Calculated properties

Task: estimate the r2SCAN+SOC result for C₁₆H₁₈OS [P1̄].
Answer: hole-band spin splitting 0.00 meV, k-linear spin-splitting coefficient of the valence band 0.00 eV Å, spin splitting Δ_CB 0.00 meV and CB spin-splitting coefficient α 0.00 eV Å

Q: What does r2SCAN+SOC give for FrKAuSb [P2₁/m]?
A: The hole-band spin splitting is 0.00 meV, the k-linear spin-splitting coefficient of the valence band is 0.00 eV Å, the spin splitting Δ_CB is 0.00 meV and the CB spin-splitting coefficient α is 0.00 eV Å.

Task: estimate the r2SCAN+SOC result for YAlSe₃ [Pm].
Answer: hole-band spin splitting 10 meV, k-linear spin-splitting coefficient of the valence band 0.30 eV Å, spin splitting Δ_CB 0.00 meV and CB spin-splitting coefficient α 0.07 eV Å

Task: estimate the r2SCAN+SOC result for Cu₂ZnSiTe₂S₂ [Fmm2].
Answer: hole-band spin splitting 7 meV, k-linear spin-splitting coefficient of the valence band 0.32 eV Å, spin splitting Δ_CB 0.00 meV and CB spin-splitting coefficient α 0.20 eV Å

Q: What does r2SCAN+SOC give for RbAtBr2 [R-3m]?
A: The hole-band spin splitting is 0.00 meV, the k-linear spin-splitting coefficient of the valence band is 0.00 eV Å, the spin splitting Δ_CB is 0.00 meV and the CB spin-splitting coefficient α is 0.00 eV Å.

Task: estimate the r2SCAN+SOC result for PbCl2-type barium bromide chloride [Pnma].
Answer: hole-band spin splitting 0.00 meV, k-linear spin-splitting coefficient of the valence band 0.00 eV Å, spin splitting Δ_CB 0.00 meV and CB spin-splitting coefficient α 0.00 eV Å

Q: What does r2SCAN+SOC give for Cs₂KTl₃F₆ [C2/m]?
A: The hole-band spin splitting is 0.00 meV, the k-linear spin-splitting coefficient of the valence band is 0.00 eV Å, the spin splitting Δ_CB is 0.00 meV and the CB spin-splitting coefficient α is 0.00 eV Å.

Task: estimate the r2SCAN+SOC result for Li2SeI6 [R-3].
Answer: hole-band spin splitting 0.00 meV, k-linear spin-splitting coefficient of the valence band 0.00 eV Å, spin splitting Δ_CB 0.00 meV and CB spin-splitting coefficient α 0.00 eV Å

Task: estimate the r2SCAN+SOC result for TiGeO4 [I-4m2].
Answer: hole-band spin splitting 9 meV and spin splitting Δ_CB 0.00 meV

Task: estimate the r2SCAN+SOC result for TiP₄O₁₂ [Pbcn].
Answer: hole-band spin splitting 0.00 meV, k-linear spin-splitting coefficient of the valence band 0.00 eV Å, spin splitting Δ_CB 0.00 meV and CB spin-splitting coefficient α 0.00 eV Å

Task: estimate the r2SCAN+SOC result for BaBeO₂ [P3₁21].
Answer: hole-band spin splitting 36 meV and spin splitting Δ_CB 4 meV

Q: What does r2SCAN+SOC give for CaBi2SnO6 [R3]?
A: The hole-band spin splitting is 6 meV, the spin splitting Δ_CB is 340 meV and the CB spin-splitting coefficient α is 1.1 eV Å.